Calculated properties

| compound | system | method | remark | result |
|---|---|---|---|---|
| perovskite SrTiO3 with 1 Ba for Sr in 4 formula units | (001) film at +1% biaxial strain, space group Pm, pseudocubic axes a ≤ b | DFT (LDA) | not checked against measurements; for one orientation of the dopants; omits the quantum motion that keeps real SrTiO3 non-polar; includes local shifts around the defects | mean polar displacement of Ti along a 0.082 Å; mean polar displacement of Ti along b 0.081 Å; mean polar displacement of Ti along c 0.000 Å |
| EtI adsorbed on Ru(0001), with a full layer of H in fcc hollows | coverage 0.99 per nm², intact | r²SCAN+rVV10 | - | shortest nonbonded distance from adsorbate I to surface Ru 3.93 Å; largest change in C-H bond length on adsorption 0.006 Å; largest change in I-C bond length on adsorption 0.002 Å; largest change in C-C bond length on adsorption -0.001 Å |
| gas-phase dissociative ionization e⁻ + Si(OH)3(OEt) → Si(OH)3 + OEt⁺ (rearranged) + 2 e⁻ | - | r²SCAN-D4//ωB97X-D3(BJ) | not checked against measurements | thermochemical threshold energy at 0 K 11.36 eV |
| aqueous [Ga(HO2)(H2O)5]²⁺ | octahedral, singlet, ligand bound by 1 O, protonated at O; ligand, in any protonation state: peroxide | B3LYP-D4/C-PCM with no outer waters | - | bond length from Ga to the ligand's O 1.905 Å; shortest bond length from Ga to water 2.016 Å; longest bond length from Ga to water 2.053 Å |
| the gas-phase abstraction WF5 + H → WF4 + HF | - | transition-state theory with Eckart tunneling on ωB97M-V//ωB97X-D3(BJ) | not checked against measurements; spin-contaminated; strong spin-orbit coupling is left out | log10 of the rate constant in cm³ molecule⁻¹ s⁻¹ (100 °C, high-pressure limit) -19.9; log10 of the rate constant in cm³ molecule⁻¹ s⁻¹ (200 °C, high-pressure limit) -18.5; log10 of the rate constant in cm³ molecule⁻¹ s⁻¹ (300 °C, high-pressure limit) -17.4; log10 of the rate constant in cm³ molecule⁻¹ s⁻¹ (400 °C, high-pressure limit) -16.5 |
| the reaction IrF* + H* → Ir* + HF* on Ir(211) | - | harmonic transition-state theory on r²SCAN+rVV10//rev-vdW-DF2 | the same calculation in rev-vdW-DF2 missed its lab check on barriers; the saddle is only one stage's, and another may be higher; DFT didn't follow the whole path | log10 of the forward rate constant in s⁻¹ (200 °C, per site at unit coverages) -2.0; log10 of the forward rate constant in s⁻¹ (300 °C, per site at unit coverages) 0.6; log10 of the forward rate constant in s⁻¹ (400 °C, per site at unit coverages) 2.4; log10 of the backward rate constant in s⁻¹ (300 °C, per site at unit coverages) 12.3 |
| gaseous PHCl2 | name: dichlorophosphine | ωB97X-D3(BJ) | - | P-H distance 1.415 Å; P-Cl distance (center to ligand) 2.047 Å; Cl-P-Cl angle 102 degrees; Cl-P-H angle 95 degrees |
| methylated amorphous SiO2 with 2.8 Si-CH3/nm² and 1.4 OH/nm² (model of SiOCH) | reaction O-H* + SiMe2Cl2 → O-SiMe2Cl* + HCl (SiMe2Cl2 = dichlorodimethylsilane), 1.45 nm² cell | rev-vdW-DF2//r²SCAN+rVV10 | r2SCAN+rVV10 missed its lab check on barriers; one patch of a glass that a learned potential made; the slab may have a lower form | activation barrier (from the adsorbed state) 1.10 eV; transition-state energy (relative to the separated reactants) 0.54 eV |
| W vacancy in a stack of orthorhombic Hf0.5Zr0.5O2 between W(001) electrodes with 6.0 more O per nm² | in the electrode's outer plane at interface 1, at a site bonded to 2 O + 6 W, 7.5×10¹³ per cm² | LAK | one site in one model; includes another atom's leaving its site; includes a wider rearrangement of the stack; another form of the defect shifts it differently; only its sign was checked against measurements | shift of the electron barrier (positive if the effective work function rises) -0.17 eV |
| dissociative (e,2e) reaction of gas-phase WO2F2 leading to neutral WOF2 and the O⁺ ion | - | B2GP-PLYP-D3(BJ)//ωB97X-D3(BJ) | not checked against measurements | thermochemical threshold energy at 0 K 20.87 eV |
| splitting of chemisorbed HCN into adsorbed CH and a nitrogen adatom on Si-terminated CoSi2(111) | - | harmonic transition-state theory on RPBE//rev-vdW-DF2 | - | log10 of the forward rate constant in s⁻¹ (200 °C) -7.5; log10 of the forward rate constant in s⁻¹ (300 °C) -3.9; log10 of the forward rate constant in s⁻¹ (400 °C) -1.3; log10 of the reaction probability per collision from the gas (300 °C) -15.3 |
| isolated Sr⁰–Au⁰ atom pair | lowest electronic state found, the interaction energy over the bare nuclei's repulsion | scalar-relativistic r²SCAN | not checked against measurements | screening function (0.8 Å apart) 0.0123; screening function (0.9 Å apart) 0.00840; screening function (1 Å apart) 0.00578; screening function (1.1 Å apart) 0.00400; screening function (1.2 Å apart) 0.00279; screening function (1.3 Å apart) 0.00195 |